{"compound": "adsorbate-free buckled-dimer Si(100)-p(2×2) surface", "system": "one impact of a neutral 25 eV H atom, normal incidence, impact parameter 1.79 Å to a topmost Si and 0.84 Å to a second Si 1.4 Å below the top, T = 0 K, at maximum force on the projectile", "method": "RPBE on r²SCAN geometries", "remark": "not checked against measurements; the pseudopotentials make the closest collision's repulsion too low; one trajectory, not a mean", "potential energy relative to the slab at rest and the projectile at infinity [eV]": 20.86}
{"compound": "bare monoclinic HfO2(-111)", "system": "one impact of a neutral 25 eV Ar atom, incident at 55° from the normal, on a line that passes 1.80 Å from Hf 1.2 Å below the top and 1.58 Å from O 0.4 Å below the top, slab at 0 K, at the moment of the greatest force on the projectile", "method": "r²SCAN+rVV10 on r²SCAN geometries", "remark": "not checked against measurements; one trajectory, not a mean", "potential energy relative to the slab at rest and the projectile at infinity [eV]": 9.45}